{"formula": "SiH4 adsorbed on α-cristobalite SiO2(101) with 4.9 F per nm²", "case": "coverage 0.61 per nm², intact", "xc": "RPBE-D3//r2SCAN+rVV10", "remark": "not checked against measurements", "ΔE_ads (negative means binding) [eV]": -0.19}